Calculated properties

| compound | symmetry | case | functional | remark | result |
|---|---|---|---|---|---|
| C | Fd-3m | Ge on C's site at the perfect 60° dislocation, Burgers vector 1/2⟨110⟩, line along ⟨110⟩, glide plane (111), core structure: glide set, with a 5/7 ring and its core atoms paired along the line, one defect per 10.1 Å of line | r²SCAN | - | distance from Ge to its nearest atom (in the bulk, charge 0) 1.77 Å; Löwdin charge of Ge (in the bulk, charge 0) 1.05 e; relaxation volume (in the bulk, charge 0) 11.0 Å³ |
| germanium interstitial in amorphous hydrogenated silicon, 10 at.% hydrogen | - | charge 0 e, most stable site in each amorphous cell, cell-averaged | r²SCAN | this method missed its lab check; a learned potential made the glass | distance from Ge to its nearest atom 2.07 Å |
| gallium mononitride (GaN) | P6₃mc | Ge on Ga's site at the perfect basal screw dislocation, Burgers vector 1/3⟨11-20⟩, line along ⟨11-20⟩, core structure: shuffle set, in the middle of a six-membered ring, one defect per 12.7 Å of line | r²SCAN | - | distance from Ge to its nearest atom (in the bulk, charge +1) 1.88 Å; Löwdin charge of Ge (in the bulk, charge +1) 1.26 e |
| elemental silicon (Si) | Fd3̄m | interstitial Ge at the 30° Shockley partial, Burgers vector 1/6⟨112⟩, line along ⟨110⟩, glide plane (111), core structure: glide set, with its core atoms paired along the line, one defect per 15.4 Å of line | r²SCAN | - | distance from Ge to its nearest atom (at the core, charge 0) 2.55 Å; Löwdin charge of Ge (at the core, charge 0) -0.07 e; distance of its best site from the core's centre (charge 0) 0.9 Å; excess Voronoi volume of its best site in the clean core (charge 0) 3.7 % |
| carborundum (SiC) | F4̄3m | Ge on Si's site at the Si core of the 90° Shockley partial, Burgers vector 1/6⟨112⟩, line along ⟨110⟩, glide plane (111), core structure: glide set, with the double-period reconstruction, one defect per 12.3 Å of line | r²SCAN | - | distance from Ge to its nearest atom (at the core, charge 0) 1.94 Å; Löwdin charge of Ge (at the core, charge 0) 0.61 e; distance of its best site from the core's centre (charge 0) 0.8 Å; excess Voronoi volume of its best site in the clean core (charge 0) 11.7 % |